First-principles data

Compound	Symmetry	System	Functional	Atomic volume [Å^3/atom]
ordered Ge0.375Si0.625	Amm2, orthorhombic	-2% equibiaxial strain in (100)	GGA-PBE	21.0